Calculated properties

rev-vdW-DF2 run on AlHBr₂_ads on molybdenum (110) (remark: some starts fell apart, so it may be short-lived) finished: d_min(Al–Mo), adsorbate Al to surface Mo = 2.58 angstrom, d_min(Br–Mo), adsorbate Br to surface Mo = 2.88 angstrom, d_min(H–Mo), adsorbate H to surface Mo = 1.84 angstrom, longest Al-Br bond length in the adsorbate = 2.40 angstrom, r(Al–H) within the adsorbate = 1.77 angstrom